Ta$_{2}$TeSe$_{2}$ (P2$_{1}$/m); r2SCAN meta-GGA; modulus of rigidity (G): 43.7 GPa; E: 109 GPa; Poisson's ratio (μ): 0.25; density: 9.79 g cm⁻³; bulk modulus −V(∂P/∂V): 71.6 GPa; elastic anisotropy index Aᵁ: 0.33
Ti2Cu2GeSiAs2 (P-4m2); r2SCAN meta-GGA; modulus of rigidity (G): 74.3 GPa; E: 187 GPa; Poisson's ratio (μ): 0.26; density: 6.62 g cm⁻³; bulk modulus −V(∂P/∂V): 126 GPa; elastic anisotropy index Aᵁ: 0.22
Ga$_{2}$Ni$_{3}$Ba (C2/m); r2SCAN meta-GGA; volume-normalised absorption cross-section of a small spherical particle in water over 400–700 nm: 25 μm²/μm³; volume-normalised absorption cross-section of a small spherical particle in water over 700–1350 nm: 6.2 μm²/μm³
Ta3SiN4 (Pm-3m); r2SCAN meta-GGA; unscreened plasma frequency: 8.95 eV; r.m.s. Fermi speed: 9.60 ×10⁵ m/s; ρ$_{0}$ × λ: 6.04 ×10⁻¹⁶ Ω m²